Calculations on Zr at the Σ9 (114)[1-10] symmetric tilt grain boundary in fcc Cu (one solute atom per 1.08 nm²) with r2SCAN (remark: not checked against measurements) yield a ΔE_seg,FS from substitutional bulk Cu, minimum-energy site on either fracture surface, negative if bound of -0.71 eV. With r²SCAN+rVV10, we obtain for the reaction Cl* + H* → HCl(g) (recombinative desorption) at neighbouring atoms of two dimers in one row (Ge-Cl and Ge-H) on otherwise clean Ge0.875Sn0.125(001)-2×1, strained to the lattice of Ge (−1.9%) (2.56 nm² cell) (remark: one random arrangement of the alloy; the saddle may be that of another motion) a ΔZPE‡ of -0.03 eV. With rev-vdW-DF2//r²SCAN+rVV10, we obtain for the etch step (*O)3Si(OH) + HF(g) + H2O(g) → (*O)2SiF(OH) + *OH + H2O(g) (HF breaking the Si-O back bond, with H2O as the proton's relay) on a-SiO2 with a free-OH surface coverage of 1.4 groups/nm² (initial coordination shell of the reacting Si: 4 O at 1.62, 1.63, 1.65 and 1.66 Å, scissile bond 1.66 Å, supercell area 1.45 nm²) (remark: r2SCAN+rVV10 missed its lab check on barriers; one patch of a glass that a learned potential made; one site of one small amorphous model; the surface is metastable, as it has a lower form) a ΔE‡ relative to the adsorbed reactants of 0.61 eV. Calculations on Cd on Ga's site next to Cd on Ga's site in wurtzite GaN (P63mc) (charge -1, spin 1/2, about Cs symmetry, nucleus: N with 3 Ga at 1.90 to 1.92 Å and 1 Cd at 2.17 Å, 3.32 Å from the atom with the most spin) with HSE06 (remark: the sign means little, as η is near 1) yield a C_Q(¹⁴N) of 0.34 MHz and a nuclear quadrupole coupling asymmetry η of 0.99. With HSE06-D3(BJ)//r²SCAN+rVV10, we obtain for the reaction SiH2Br2(g) → SiH2Br* + Br* (dissociative adsorption; SiH2Br goes to the Ge rest atom and Br to the Ge adatom) at an adatom and the nearest rest atom (bare Ge and bare Ge) on clean Ge(111)-2×2 with adatoms (1.66 nm² cell) (remark: not checked against measurements) a reactant adsorption energy (negative if bound) of -0.68 eV and an energy of the product relative to the separated reactants of -1.61 eV. With RPBE at r²SCAN's lattice, we obtain for O on As's site next to Si on Ga's site in zinc-blende GaAs (F-43m) (charge +2, Cs symmetry, local vibrational mode: the 3rd highest of 4) a harmonic frequency calculated in the 64-atom host supercell with one k-point of 385 cm⁻¹. With RPBE on rescaled r²SCAN geometries, we obtain for Cl diffusing interstitially in molybdenum phosphide (P-6m2) (Cl kicks out P and takes its lattice site en route) (remark: not checked against measurements; the small cell strains the saddle, raising its energy; reaching this path from the most stable site may cost more) a migration barrier for 3D diffusion without ZPE correction of 2.47 eV and an E_m for 3D diffusion (incl. r2SCAN ZPE) of 2.45 eV. With HSE06 ΔSCF on r²SCAN+rVV10 geometries, we obtain for a Si atom (in H6NSi2; bonded to 3 H and N; one of 2 alike) of reacted trisilylamine (split into H6NSi2 (on Hf) and SiH3 (on O)) on fluorinated monoclinic HfO2(001), with 7.6 bridging F per nm² (coverage 0.95 per nm²) (remark: not checked against measurements; one of several forms of this termination; the surface is metastable, as it has a lower form; other products may be lower) a shift in Si 2p3/2 binding energy from that of Si bonded to 3 H and N in SiH3(NSi2H6) vapor of -0.88 eV. With harmonic transition-state theory on rev-vdW-DF2, we obtain for MoBr4* → MoBr3* + Br* on Mo(110) already carrying 10.7 × 10¹⁴ NH/cm² (supercell area of 1.12 nm²) (remark: this method missed its lab check on clean surfaces' barriers; may be too fast, as any rise to the separated fragments isn't counted) a log10(reaction probability per collision from the gas) at 300 °C, site blocking by the layer ignored of 0.0. Calculations on the reaction La-O + H2 → La-H + H-O of one molecule with one La-O bond in amorphous-phase La2Si2O7 (at one 2.36 Å bond selected for low transition-state and product energies, attacked La coordinated by 7 O, leaving O by 3 La, La–O–La angles of 109° and 110° to the breaking bond) with transition-state theory on r²SCAN+rVV10 (remark: not checked against measurements; a learned potential made the glass; the search is unsure in glasses with a metal; the attacked bond doesn't fully break; no tunnelling or back reaction) yield a log10 of the reaction rate per bond in s⁻¹ at 400 °C, in equilibrium with the gas at 1 bar of 4.0 and a log10 of the reaction rate per bond in s⁻¹ at 900 °C, in equilibrium with the gas at 1 bar of 5.2. With r²SCAN on HSE06 geometries, we obtain for C on the O site complexed with Mg on the Zr site (CO–MgZr) in baddeleyite (zirconia) (charge -1, spin 1/2, on the O site with 3 Zr at a mean 2.09 Å, about C1 symmetry, nucleus: O with 4 Zr at 2.05 to 2.28 Å, 2.59 Å from the atom with the most spin) (remark: this charge is never the stable one; in a test radical the isotropic part was over 25% off the all-electron value) an isotropic ¹⁷O HFCC of -14.2 MHz and an A_dip(¹⁷O) (A∥ = A_iso + 2A_dip) of -3.32 MHz. With B2GP-PLYP-D3(BJ)//ωB97X-D3(BJ), we obtain for the gas-phase ion-pair formation e⁻ + Co(CO)(NO)(py) → Co(CO)(py)⁺ + NO⁻ + e⁻ (py: pyridine) (remark: not checked against measurements) a thermochemical threshold at 0 K of 6.27 eV. Calculations on Ca on the Al site complexed with F on the O site (CaAl–FO) in α-alumina (R-3c) (charge 0, atom: F with 3 Al at 1.83 to 2.17 Å, 1 Ca at 2.09 Å and 1 O at 2.34 Å, part of the defect) with r2SCAN yield a ground-state partial charge on fluorine from Bader analysis of -0.91 e. With optB86b-vdW on r²SCAN geometries, we obtain for Rh on the Ti site (RhTi) in titanium monosilicide (Pnma) (chemical potentials bounded by the elemental phases or spontaneous vacancy formation, competing compounds not considered) (remark: not checked against measurements) a Rh impurity formation energy in the Ti-rich limit, referenced to bulk Rh of 1.38 eV and a Rh impurity formation energy in the Si-rich limit, referenced to bulk Rh of -0.17 eV. Calculations on gas-phase CH3CH2I activation by Ir(CH2CHCH2)(CO)2 through oxidative addition to yield Ir(CH2CHCH2)(C2H5)I(CO)2 with ωB97X-D3(BJ) (remark: the path may end in a higher isomer of the product) yield a ΔS_rxn at 298 K and 1 bar of -189.3 J/(mol K) and a ΔZPVE from reactants to products of 8.8 kJ mol⁻¹. Calculations on the antipolar Pbca polymorph of Hf0.5Zr0.5O2 co-substituted with aluminum (3.12% of metal sites) and gadolinium (3.12% of metal sites) and compensated by oxygen vacancies (1.56% of oxygen sites) (stress-free, Hf15Zr15AlGdO63 SQS supercell, one configuration) with r²SCAN+rVV10 yield an effective coordination number of Al of 4.9, an average bond length of Al of 1.901 angstrom, an effective coordination number of Hf of 6.8, an average bond length of Hf of 2.135 angstrom, an effective coordination number of Zr of 6.6 and an average bond length of Zr of 2.140 angstrom. With HSE06 ΔSCF on r²SCAN+rVV10 geometries, we obtain for an O atom (bonded to H and C, and to La of the surface; donating an H bond to O) of intact adsorbed MeOH on hydroxylated hexagonal La2O3(0001) (10.0 OH/nm²) (θ = 0.83 nm⁻²) (remark: its lab check passed, but had no case like this; one of several forms of this termination; the surface is metastable, as it has a lower form; the substrate's O line converged slowly; a bond of the surface opens; a little less sure, as it converged slowly) a ΔE_B(O 1s) relative to the substrate line of 4.39 eV. Calculations on a wurtzite Al0.67Sc0.33N(0001) thin-film capacitor with its top and bottom W(110) electrodes shorted together (8 cation planes thick, ordered alloy with zigzag chains of the rarer cation, bcc W strained to fit the film, abrupt single-domain model, with 1/3 N removed for each outermost cation at its top interface, polarized toward the top interface) with TASK on r²SCAN+rVV10 geometries (remark: the same calculation in HSE06 missed its lab check) yield an n-type SBH (polarization away from the interface) of 1.32 eV, a Φ_n (P pointing toward the interface) of 1.46 eV, a hole Schottky barrier height with polarization pointing away from the interface of 2.65 eV and a p-type Schottky barrier with polarisation pointing towards the interface of 2.51 eV. With rev-vdW-DF2//r²SCAN+rVV10, we obtain for the reaction O(surface) + H2S(g) → S(surface) + H2O(g) on initially bare tetragonal SrTiO3(001), TiO2-ended, after replacing 14.9 O per nm² by S (1.21 nm² cell) (remark: not checked against measurements; a rebuilt layer, which a real surface needn't reach) a coverage-averaged reaction energy, 0 → this coverage of 0.23 eV and a ΔE_r averaged over the coverage interval starting at 9.9 nm⁻² and ending at this coverage of 0.39 eV. With r²SCAN with semicore states, we obtain for an O atom (bonded to 4 Zn at 1.87 to 2.12 Å) in amorphous Ga-Zn-O with Ga:Zn = 1:5 (defect-free, melt-quenched sample 6) (remark: such values missed their lab check; a learned potential made the glass) a ¹⁷O C_Q of 2.51 MHz. With r2SCAN, we obtain for an extra La atom in amorphous SnO2 (charge +3, mean over cells) (remark: not checked against measurements; a learned potential made the glass) a migration barrier over 10 Å from the lowest-energy site of 4.98 eV. Calculations on an ordered monolayer of the thiol C10H5F17S (R-SH → RS* + ½ H2, R = 1H,1H,2H,2H-perfluorodecyl) on bare Pt(111) surface (3.75 molecules/nm², 1 per cell) with rev-vdW-DF2 yield a tail gauche bond count of 0 per cell, a ⟨N_bonds⟩ (molecule–surface) of 3 per molecule and a mean molecule–substrate sulfur–platinum bond distance of 2.51 angstrom. With r²SCAN ΔSCF on HSE06+D3(BJ) geometries, we obtain for an Al atom (bonded to 6 O at 1.81 to 2.08 Å; 2.0 Å from the defect's centre; 3.4 Å into the amorphous Al2O3 from the interface) at an O dangling bond (backed by one Al) (charge -1; 1.7 Å into the amorphous Al2O3 from the interface) in a stack of Al2O3 (amorphous) on WSe2 (monolayer) (remark: atoms' shifts narrowly missed their lab check; one small model of the interface; includes a wider rearrangement of the stack; a bond of the stack has broken; the defect has rebonded away from its first site; the frozen core made Al's shifts 12% off in test molecules) an Al 2p XPS peak shift toward higher binding energy from the average position inside the amorphous Al2O3 before the defect is introduced of -0.74 eV. Calculations on an O atom (bonded to 2 Si at 1.61 to 1.67 Å with an angle of 126°; 2.4 Å from the defect's centre; 0.8 Å into the amorphous Si3N4 from the interface) at a Si dangling bond (backed by two N and one O) with added Br (charge 0; 0.2 Å into the amorphous SiO2 from the interface) in a stack of SiO2 on Si3N4 with PBEsol ΔSCF on HSE06 geometries (remark: atoms' shifts narrowly missed their lab check; one small model of the interface; includes this model's interface dipole) yield an O 1s XPS peak shift toward higher binding energy from the average position inside the amorphous SiO2 before the defect is introduced of -0.34 eV, an O 1s ΔBE (initial-state part, ref. mean BE inside a-SiO2 without the defect) of 0.38 eV and a core-hole relaxation contribution to the O 1s chemical shift vs. the defect-free a-SiO2 interior average of -0.72 eV. Calculations on hydrogen trapped by the titanium vacancy in TiTaN2 (I4_1/amd) (H with 1 N neighbours, host N displaced off lattice sites, vacancy formation included, H from H2 gas, removed Ti referenced to the pure element) with r2SCAN (remark: not checked against measurements; the real crystal is probably full of vacancies, unlike this ideal one) yield a dissolution energy neglecting zero-point vibrations of 1.83 eV and a heat of solution with zero-point correction of 2.03 eV. With ωB97X-D3(BJ), we obtain for the reactant complex of the gas-phase protolysis Hf(N(CH3)2)3Cp + CH3OH → Hf(N(CH3)2)3(CH3O) + CpH (singlet state) a hydrogen–carbon distance for the bond that the reaction forms of 3.02 angstrom and a H-C MBO (bond formed on reaction) of 0.00. With r²SCAN+rVV10, we obtain for wz-ZnO with a cation-site Co concentration of 33.3% (stress-free, Zn32Co16O48 SQS supercell, one configuration) (remark: an electronic state is unsure) a mass density ρ of 5.622 g/cm³. With DD-r²SCAN, we obtain for Ti on the Si site complexed with H at an interstitial site (Ti_Si–H_i) in 4H-silicon carbide (P6_3mc) (ground-state configuration in each charge state) (remark: not checked against measurements) a lowest principal value of the defect elastic dipole, q = -1, Fermi energy at the valence-band maximum (expansion positive) of 11.0 eV, a middle of the three eigenvalues of the elastic dipole P, charge state q = -1, Fermi level pinned at the VBM, P > 0 for expansion of 11.0 eV and a most positive principal value of the elastic dipole tensor for charge state -1, Fermi level pinned at the VBM (positive for an expansive defect) of 12.8 eV. Calculations on Ga on Ta's site in amorphous TaC (mean over sites) with PBEsol on r²SCAN geometries (remark: not checked against measurements; a learned potential made the glass; some hops end in hardly any well; some hops differ from the host atom's; other atoms move most in some hops; some hops don't start from their lowest state; only 2 sites gave a value; sites were chosen for an easy hop of the host's atom) yield a relative activation energy for vacancy hopping vs Ta (barrier difference less binding) of -1.81 eV. Calculations on an O atom (neighbours Zn at 1.90 Å (which has 4 O), Zn at 1.90 Å (4 O), Zn at 1.91 Å (4 O)) in amorphous Ga-Zn-O with Ga:Zn = 1:2 (no defects, quench #3, broadening = 1 eV, energy calibrated to expt. ZnO peak) with r²SCAN with half a core hole (remark: not checked against measurements; a learned potential made the glass) yield a peak absorption cross section at the oxygen K edge (1st peak out of 3) of 1.09 Mb, a σ_peak (O K-edge, 2nd of 3 peaks) of 0.77 Mb and an O K-edge NEXAFS cross section at the 3rd of 3 maxima of 0.63 Mb. Calculations on an O atom (bonded to 1 Ga and 2 Zn at 1.80 to 1.92 Å) in amorphous Ga-Zn-O with Ga:Zn = 2:1 (defect-free, melt-quenched sample 6) with LAK on r²SCAN geometries (remark: such values missed their lab check; a learned potential made the glass) yield a ¹⁷O C_Q of 5.25 MHz. Calculations on the etch step *NH2 + *NH → *N + NH3(g) (NH3 forming from NH2 and a neighbouring NH; once the site has reacted with 3 HCl) on bare cubic TaN(100), distorted (1.54 nm² supercell) with rev-vdW-DF2//r²SCAN+rVV10 (remark: not checked against measurements; a higher saddle may lie on the way; its electronic state is in doubt; other bonds change too; the ideal slab's distortion is peculiar to this cell; the initial surface may have a lower form; the reference surface relaxed to a lower form; the saddle covers only a later part of the step) yield a kinetic barrier of 1.06 eV.